crystal, case, method, mean length of its Hf-O bonds to the surface before the kick [Å], pre-recoil Hf–S bond distance between the kicked species and the surface [Å], pre-recoil S–Hf bond distance between the kicked species and the surface [Å], Hf-S bond length within the group before the kick [Å], summed Bader atomic charges of the moiety before the momentum kick [e], net atomic charge from Bader analysis of the Hf atom about to be kicked [e]
"rearranged form of bare monoclinic HfO2(001), then modified (O replaced by S: 2.8 per nm²)", "recoil ejection of HfS from the surface, kick along the outward normal to the group HfS as a whole with ligands that it shared with its neighbours, which has 4 Hf-O, 1 Hf-S and 1 S-Hf bonds to the surface and whose Hf lies 1.16 Å below the highest atom, 1.06 nm² cell at 0 K", r²SCAN, 2.08, 2.93, 2.44, 2.54, 1.35, 2.50